First-principles data

rev-vdW-DF2//r2SCAN+rVV10 gives the etch step (*Si)2(*SiH)SiF + HF(g) + HF(g) → (*Si)2SiF2 + *SiH2 + HF(g) (HF breaking the Si-Si dimer bond, with a second HF as the proton's relay) on Si(100)-(2×1), with one H on each dimer atom (1.18 nm² cell) (remark: not checked against measurements; other bonds change too; the product probably lies well above its usual form) a reaction energy (from the separated reactants to the separated products) of 0.38 eV.
r2SCAN-D4/SMD//B3LYP-D4 predicts that the aqueous cleavage of the Ga-O bond of Ga(OH)2(H2O)-OZn(OH)(H2O)2 (a cluster model of an oxide of In, Ga, Zn or Sn, such as IGZO or ITO) by H3PO4 (3 further explicit waters, etchant at 1 mol/L, a path on which the metal first binds the new group) (remark: this method missed its lab check; includes the metal's uptake of water; the metal may hold too few waters; forms with a further bridge, which can be much lower, were left out) has a Gibbs energy of the reactant complex relative to the separated reactants (25 °C) of -47.6 kJ/mol, a Gibbs energy of the first transition state relative to the separated reactants (Ga-O forms, 25 °C) of -23.2 kJ/mol, a Gibbs energy of the intermediate relative to the separated reactants (with the bond whole and a new group other than water on the metal, 25 °C) of -57.2 kJ/mol, a Gibbs energy of the second transition state relative to the separated reactants (Ga-O breaks, 25 °C) of -15.3 kJ/mol and a Gibbs energy of the product complex relative to the separated reactants (25 °C) of -57.2 kJ/mol.
r2SCAN+rVV10 predicts that an isolated Ru adatom on Ta(110) with 25% Pd in the top layer (remark: the added element's arrangement is assumed) has a distance to the nearest Ta atom (at the easiest hop's saddle) of 2.28 Å, a height above the clean surface's outermost atom (at the easiest hop's saddle) of 1.67 Å, a Bader charge (at the easiest hop's saddle) of -0.67 e and a magnitude of its Hirshfeld spin moment (at the easiest hop's saddle) of 0.00 μB.
HSE06 on r2SCAN geometries gives an O atom (bonded to 2 In and 2 Zn at 1.90 to 2.22 Å) in a-InZnO (In:Zn = 1:3) (defect-free quenched configuration #1) (remark: such values missed their lab check; a learned potential made the glass) a quadrupole coupling C_Q of ¹⁷O of 1.21 MHz.
RPBE//rev-vdW-DF2 predicts that the reaction HMe-amd* → Me-amd* + H* on Si-terminated IrSi(011) (axes b < a < c) (HMe-amd: N,N'-dimethylacetamidine, Me-amd: N,N'-dimethylacetamidinate) has an activation barrier from the adsorbed reactant of 0.84 eV and an energy of the transition state relative to the gas-phase reactant of -0.32 eV.
HSE06 predicts that oxygen-doped wurtzite Al0.83Sc0.17N (6.25% of the anion sites) with 2.08% compensating cation vacancies (0 GPa, Al39Sc8N45O3 quasirandom supercell, single configuration) (remark: this method missed its lab check) has a theoretical band gap (counting any defect levels) of 4.94 eV.
CCSD(T)//ωB97X-D3(BJ) gives the gas-phase ion-pair formation e⁻ + PH2(SMe) → PH(SMe)⁺ + H⁻ + e⁻ (remark: not checked against measurements) a thermochemical threshold energy at 0 K of 10.02 eV.
PBE0-D3(BJ)/SMD//B3LYP-D4 with 12 explicit outer waters gives the aqueous complexation of [Bi(H2O)8]³⁺ with the dianion C4H4O6²⁻ yielding [Bi(C4H4O6)(H2O)5]⁺ plus 3 H2O (ligand, in any protonation state: L-tartrate) (remark: the same calculation in ωB97M-V/SMD missed its lab check; the method's mean absolute error on like measurements is 2.2 log units) a log10 of the binding constant at 25 °C of 10.6.
r2SCAN+rVV10 gives an inhibitor layer of pivalic acid (bound by tBuCOOH → C5H9O2* + ½ H2) on clean Ru(0001) (surface cell area 1.57 nm²) (remark: this method missed its lab check on layers' densities and losses) a saturation coverage (until sites run out or further molecules gain over 1.3 eV less than the first) of 3.8 molecules per nm².
CCSD(T)//ωB97X-D3(BJ) gives the splitting of a free NbH2 molecule into neutral NbH and H fragments (remark: not checked against measurements) a bond dissociation energy at 0 K of 2.72 eV.
r2SCAN+rVV10 predicts that the band of the antisymmetric N-H stretch of weakly hydrogen-bonded NH2 bonded to Si (3 modes per cell) at the reacting site before the step N-H* + Hf(NEtMe)4 → N-Hf(NEtMe)3* + HNEtMe on SiO2(101) (α-cristobalite, 4.9 NH2/nm²) (1.6 nm² surface cell) (remark: such values missed their lab check in r2SCAN+rVV10; one of several forms of this termination; rough for a hydrogen-bonded group) has an anharmonic wavenumber (Morse estimate) of 3442 cm-1.
scalar-relativistic ωB97M-V gives the isolated neutral Sr–Rh diatomic system (ΔE = E_pair − ΣE_atom, lowest electronic state identified) (remark: not checked against measurements) an interaction energy (2.2 Å apart) of -1.350 eV.